First-principles data

S8 Sn1 Ta1 W2 (Imm2, no. 44), point defect F$_\text{i}^{×}$, 24-atom simulation cell; rVV10 (remark: doubtful: the cells may differ in a second way, such as a distortion that only some of them made, so their differences needn't come from the stated change); electronic DOS in a window of about ±0.4 eV centered on the Fermi energy: 0.134 states/eV per atom
Br5 Cs2 Ni1 (I4mm, no. 107); HLE16; m$_e$*: 3.27 m_0
(110) Co1 Cr2 Se4 surface (C2/m, no. 12), 10.2 Å slab; HISS; magnetic moment: 1.00 μB per atom
As1 Cd1 P1 Pb1 (Cc, no. 9); PBEsol; formation enthalpy: 0.09 eV atom⁻¹
As1 Sb1 Si1 Zn1 (I2$_1$2$_1$2$_1$, no. 24); PET-OMAD-S (machine-learned potential); volume: 24.1 Å³/atom
HfAu5 (Cmmm), (010) surface, 6.0 Å film; MS-PBEl; electronic DOS in a window of about ±0.2 eV centered on the Fermi energy: 0.742 states/eV per atom
Fe1 Mo1 S4 W2 (P$\bar{1}$, no. 2); MACE-MPA-0 (machine-learned potential); S-wave velocity of the polycrystalline material: 2.315 km/s; θ$_D$^el: 300.1 K
(100) Ag1 Al2 Cu1 Se4 surface (I$\bar{4}$2m, no. 121), 8.4 Å slab; MS0 (remark: doubtful: it includes the strain energy of another functional's geometry); surface formation energy: 0.96 J/m2
Pb2AuI7 (P-1), (100) surface, 17.3 Å film; HISS (remark: doubtful: it includes the strain energy of another functional's geometry); surface formation energy: 0.06 J/m2
B2 VRu (Pm-3m), Mn substituting for V, 1 in 16; r2SCAN+rVV10 (remark: doubtful: the cells may be in different spin or electronic states, so their differences needn't come from the stated change); substitution energy: -1.20 eV
Cs4CuBr3 (Cmmm); MS1; volume: 51.3 Å³/atom
CuNi2AlTe4 (I-4); BEEF-vdW; formation enthalpy: -0.16 eV atom⁻¹
(001) Cu2 S3 Zr1 surface (C2/m, no. 12), 12.8 Å slab; PBEsol; electron affinity: 4.32 eV
Ag5 Ca1 La4 (P4/mmm, no. 123), point defect Ag$_\text{Ca}^{×}$, 40-atom supercell, referenced to the pure elements; SG4 (remark: doubtful: it includes the strain energy of another functional's geometry); energy of formation: 1.23 eV
(110) Au1 Ni3 Zn2 surface (P4/mmm, no. 123), 4.0 Å slab; r2SCAN; average nearest-neighbor distance: 2.453 Å; distance between the top and bottom atomic planes of the slab: 2.564 Å; minimum interatomic distance: 2.412 Å
In5 Sc3 (Cmmm, no. 65), point defect V$_\text{In}^{×}$ (site 3 of 3), 32-atom supercell, In-rich conditions; r2SCAN; energy of formation: 1.61 eV
B1 C3 Ga4 Zr8 (R$\bar{3}$m, no. 166); r2SCAN+SOC (remark: doubtful: it includes the strain energy of another functional's geometry); formation enthalpy: -0.78 eV atom⁻¹
wurtzite indium nitride, point defect Li$_\text{In}$, substitution level 1/18; LDA (remark: doubtful); net μ$_{spin}$ per cell: 0.142 μB; largest local magnetic moment (spin contribution): 0.030 μB
Sr9YAg4Zn2 (Cm), middle pair; optPBE-vdW; electronic DOS in a window of about ±0.4 eV centered on the Fermi energy: 0.901 states/eV per atom
uranium arsenide (Fm$\bar{3}$m, no. 225); r2SCAN; magnetic moment: 1.36 μB per atom
(010) Ag1 Co1 La2 surface (P2$_1$/m, no. 11), 11.1 Å slab; r2SCAN; average nearest-neighbor distance: 2.586 Å; distance between the top and bottom atomic planes of the slab: 9.825 Å; minimum interatomic distance: 2.140 Å
cuprite (cuprous oxide), point defect Be$_\text{Cu}$, dopant: Be, 3.12%; HSE06; computed widest gap in the density of states around E$_F$: 1.685 eV; computed electronic gap between occupied and empty levels: 0.000 eV [observed: undoped Cu2O (cuprite, Pn-3m): band gap = 2.0 eV]
Mo1 Re1 S2 Se2 (Pm, no. 6), 2D sheet, thickness of 2 layers; r2SCAN+rVV10; computed band gap: 0.00 eV
(101) Rb4 S1 Se1 surface (P4/mmm, no. 123), 4.5 Å slab; MS0 (remark: doubtful: it includes the strain energy of another functional's geometry); surface formation energy: 0.16 J/m2
Nb2TiVS2O6 (Amm2); AM05; computed band gap: 0.00 eV
Hf1 Si3 Zr5 (Amm2, no. 38); TM; electronic DOS in a window of about ±0.4 eV centered on the Fermi energy: 0.706 states/eV per atom; ΔH$_{mix}$ relative to Hf$_2$Si (P$\bar{6}$2m) and Zr$_2$Si (P$\bar{6}$2m): -13.30 meV per atom
Cd1 Mg1 O6 Zn4 (P3, no. 143), point defect Cd$_\text{i}^{×}$, 36-atom simulation cell; MS-B86bl; computed widest gap in the density of states around E$_F$: 0.623 eV; computed electronic gap between occupied and empty levels: 0.000 eV
Mg2 Nb1 O6 Sc1 (R3, no. 146), point defect Cl$_\text{O}$ (site 1 of 2), substitution level 1/24; HSE06; cell parameter a: 5.248 Å; cell length c: 14.22 Å; average bond length at the dopant site (4 nearest neighbors): 2.393 Å; change in average atomic volume: 3.338 %
Al1 Ba1 Pd2 (R$\bar{3}$m, no. 166), point defect Pb$_\text{Al}$, substitution level 1/8; LDA; electronic DOS in a window of about ±0.4 eV centered on the Fermi energy: 0.486 states/eV per atom
CaInN (P4/nmm); PET-OMat-S (machine-learned potential); Hill shear modulus: 44.75 GPa; Young's modulus (Voigt–Reuss–Hill average): 110.3 GPa; elastic stiffness c11: 114.2 GPa; elastic stiffness c12: 39.42 GPa; elastic stiffness c13: 31.61 GPa; elastic stiffness c33: 200.1 GPa
Fe1 Ga1 Pt3 (C2/c, no. 15); r2SCAN; volume: 14.6 Å³/atom
Al1 B2 N3 (Pm, no. 6); M08-HX; computed widest gap in the density of states around E$_F$: 7.240 eV; computed electronic gap between occupied and empty levels: 7.240 eV